GaPtLa2 (010) surface in P21/m, no. 11, film thickness 8.6 Å / HSE06 hybrid DFT / work function Φ 3.1 eV
RuB (11-20) surface in P-6m2, no. 187, film thickness 7.1 Å / r2SCAN meta-GGA / work function Φ 4.3 eV
Cu2GeSeTe2 (010) surface in Imm2, no. 44, film thickness 12.3 Å / rVV10 / work function Φ 4.8 eV
Pd2GdSi (100) surface in Pnma, no. 62, film thickness 7.3 Å / r2SCAN meta-GGA / work function Φ 4.5 eV
β-W (110) surface, film thickness 15.1 Å / DFT-LDA / work function Φ 4.5 eV [experimental value: W (bcc, Im-3m): work function = 5.25 eV (single crystal, (110) face, field emission retarding potential)]
NbRh in Pmma, (110) surface, 6.5 Å film / HSE06 hybrid DFT / work function Φ 3.9 eV
Sr4SnP in P4/mmm, (101) surface, 17.4 Å film / HSE12 / work function Φ 2.0 eV
RuTa5 (110) surface in P4/mmm, no. 123, film thickness 4.5 Å / HSE06 hybrid DFT / work function Φ 4.6 eV
AgPd2Mg7 (11-20) surface in P3m1, no. 156, film thickness 6.9 Å / r2SCAN meta-GGA (remark: doubtful: the cell's symmetry or starting geometry may have kept it from a lower structure) / work function Φ 3.9 eV
PtCoZr4 (101) surface in P4/mcc, no. 124, film thickness 8.3 Å / HSE03 / work function Φ 3.6 eV
Zr3CP (100) surface in Cmcm, no. 63, film thickness 5.2 Å / BLYP / work function Φ 2.7 eV
Fe3Ni7 in C2/m, (110) surface, 13.4 Å film / DFT (PBEsol) / work function Φ 4.8 eV
Sr2LaTe3, (11-20) film, about 9 Å thick ({110} on the underlying cubic axes) / MS-PBEl (remark: doubtful) / work function Φ 2.6 eV
MgIr2In in Fm-3m, (110) surface, 6.7 Å film / r2SCAN meta-GGA / work function Φ 4.6 eV
Nb10Ge7 (10-11) surface in P-31m, no. 162, film thickness 8.4 Å / r2SCAN+rVV10 / work function Φ 3.9 eV
InAuNi2Sb (11-20) surface in P3m1, no. 156, film thickness 6.3 Å / r2SCAN meta-GGA / work function Φ 4.6 eV